LaMo2O6 [Pc] by r2SCAN+U -> crystal density 5.91 g/cm3, signed distance to the hull of all other phases (positive above) 113 meV per atom